First-principles data

TiRu2 [I41/amd] by DFT-PBEsol → lattice constant a 3.791 Å, lattice constant c 23.45 Å, density 9.853 g/cm³, mean distance to the nearest neighbour 2.615 Å, shortest distance between two atoms 2.579 Å
aluminum selenide [Cc], arsenic-for-selenium substitution (As$_{Se}$) (site 1 of 3), 1 in 18 by DFT-PBEsol → lattice constant a 11.67 Å, lattice constant b 6.711 Å, lattice constant c 7.280 Å, mean distance from the doped site to its 2 nearest neighbours 2.402 Å, change in volume per atom -0.203 %
zinc-blende ZnO by DFT-PBE → lattice constant a 4.618 Å, density 5.488 g/cm³, mean distance to the nearest neighbour 2.000 Å, shortest distance between two atoms 2.000 Å; vs lab value: a = 4.47 Å (zinc-blende); ZnO (wurtzite, P63mc): density 5.675 g/cm³ (298 K, X-ray)
SnGe6Si [P3m1] by DFT-PBE → lattice constant a 4.125 Å, lattice constant c 13.53 Å
ilmenite-type LiAsO3 [R-3], N substituting for O, 1 in 24 by DFT-PBEsol → lattice constant a 4.852 Å, lattice constant c 14.27 Å, mean distance from the doped site to its 3 nearest neighbours 1.953 Å, change in volume per atom 0.650 %
NbWSe$_{4}$ [C2/m] by PBE+D3(BJ) → lattice constant a 25.85 Å, lattice constant b 3.353 Å, lattice constant c 5.803 Å, density 8.031 g/cm³, mean distance to the nearest neighbour 2.547 Å, β of the conventional cell 102.9 °
nickel oxide, (001) slab, about 8 Å thick by DFT-PBE (remark: not the ground state) → lattice constant a 2.979 Å, mean distance to the nearest neighbour 2.082 Å, height between the outermost atoms 6.349 Å
SnGeO4 [Pmn21] by DFT-PBEsol → lattice constant a 3.066 Å, lattice constant b 9.231 Å, lattice constant c 4.576 Å